Simulation summary

Au$_2$AgIn (100) surface in I$\bar{4}$m2, 4.1-Å-thick slab / DFT-r2SCAN / average nearest-neighbour interatomic distance 2.817 Å / film thickness t from the outermost nuclear positions 2.716 Å / shortest interatomic distance d$_{min}$ 2.757 Å